hexagonal MoTe2(0001)/tetragonal CuGaS2(101) heterojunction
functional: r²SCAN+rVV10 with HSE06 band edges
valence offset (film less substrate): 0.108 eV
conduction offset (film less substrate): -0.867 eV

Pnma CoB(001) on Fm-3m TaN(100)
functional: r²SCAN+rVV10
work of separation: 3.66 J/m²
shortest distance across: 1.90 Å
contact potential: 1.87 eV

hexagonal GaN(11-20) covered by trigonal Si3N4(10-10)
functional: r²SCAN+rVV10
work of separation: 2.42 J/m²
shortest distance across: 1.83 Å
interface dipole: 2.17 eV

Zr on amorphous HfSiO4
functional: r²SCAN with HSE06 band edges
remark: a learned potential made the glass; doubtful
hole barrier: 4.78 eV

monoclinic La2SiO5(010)/orthorhombic PtF4(010) heterojunction
functional: r²SCAN+rVV10 with HSE06 band edges
valence offset (film less substrate): 0.701 eV
conduction offset (film less substrate): 3.64 eV

R-3m AgScO2(0001) on P63mc GaN(0001)A
functional: r²SCAN+rVV10 with HSE06 band edges
valence offset (film less substrate): 1.56 eV
conduction offset (film less substrate): 1.88 eV

orthorhombic In4Se3(100)/rhombohedral BiI3(01-12) heterojunction
functional: r²SCAN+rVV10 with HSE06 band edges
valence offset (film less substrate): 1.07 eV
conduction offset (film less substrate): -0.309 eV

ZrSeS/HfSe2 heterobilayer
functional: r²SCAN+rVV10 with HSE06 band edges
electron barrier from the lower sheet into the upper: -0.113 eV